H scission step SiHOC(CH3)(CHC(CH3)(O))* → SiOC(CH3)(CHC(CH3)(O))* + H* on the (100) facet of Rh
functional: RPBE//rev-vdW-DF2
remark: the path may rise further; only an estimate, as no saddle converged
activation barrier relative to the adsorbed reactant: 0.49 eV

elementary step (CH3)3CNH2* → (CH3)3CNH* + H* on O-covered Mo(110) with 10.7 preadsorbed O atoms per nm², periodic surface cell of 1.12 square nanometres
functional: r²SCAN+rVV10//rev-vdW-DF2
remark: the same calculation in rev-vdW-DF2 missed its lab check on clean surfaces' barriers; the layer has a lower arrangement that the search missed; the barrier may be too high, as the path starts above the reactants' lowest state; the layer rearranges into a higher form than its reference, and a lower one may exist
activation barrier relative to the adsorbed reactant: 1.39 eV
change in apparent activation energy relative to the clean surface, both measured from the gas phase: 0.65 eV

CH3OH* → CH3O* + H* on Ru(0001) with 1.3 hfac ligands per nm² preadsorbed, 1.59 nm² cell, hfac: hexafluoroacetylacetonate
functional: r²SCAN+rVV10//rev-vdW-DF2
remark: the same calculation in rev-vdW-DF2 missed its lab check on clean surfaces' barriers; the barrier may be too high, as the path starts above the reactants' lowest state
activation barrier relative to the adsorbed reactant: 1.28 eV
reverse activation energy relative to the separately adsorbed products: 1.76 eV

reaction Ir(hfac)(CO)2* → Ir(CO)2* + hfac* on Ir(111) precovered with 7.4 Si per nm², 1.61 nm² cell, hfac: hexafluoroacetylacetonate
functional: RPBE//rev-vdW-DF2
remark: the surface itself rearranges; only an estimate, as no saddle converged
activation barrier relative to the adsorbed reactant: 1.69 eV

the reaction RuH(PF3)* → Ru(PF3)* + H* on Al/Ru-terminated RuAl(110)
functional: r²SCAN+rVV10//rev-vdW-DF2
remark: the same calculation in rev-vdW-DF2 missed its lab check; a ligand is bound by another atom than usual; the barrier may be far too high, as the path may not begin at the reactant's lowest pose; the slab's lower magnetic state isn't used
activation barrier relative to the adsorbed reactant: 0.66 eV

reaction Ni(iPr-amd)2* → Ni(iPr-amd)* + iPr-amd* on Al/Ni-terminated NiAl(110) precovered with 8.5 H per nm², 1.64 nm² cell, iPr-amd: N,N'-diisopropylacetamidinate
functional: r²SCAN+rVV10//rev-vdW-DF2
remark: the same calculation in rev-vdW-DF2 missed its lab check on clean surfaces' barriers; the barrier may be far too high, as the path may not begin at the reactant's lowest pose; the surface itself rearranges; DFT didn't follow the whole path
activation barrier relative to the adsorbed reactant: 0.45 eV

CH3C* → CH2C* + H* on Co/Si-terminated CoSi2(110)
functional: optB88-vdW//rev-vdW-DF2
remark: the same calculation in rev-vdW-DF2 missed its lab check
activation barrier relative to the adsorbed reactant: 1.04 eV